monoclinic Sr2Pt2Sn (C2/c)
functional: r2SCAN
volume-normalized absorption cross section of a small nanosphere in water (400–700 nm): 22 μm²/μm³
volume-normalized absorption cross section of a small nanosphere in water (700–1350 nm): 5.4 μm²/μm³

HfSiAs (P4/nmm)
functional: r2SCAN
volume-normalized absorption cross section of a small nanosphere in water (400–700 nm): 10 μm²/μm³
volume-normalized absorption cross section of a small nanosphere in water (700–1350 nm): 7.2 μm²/μm³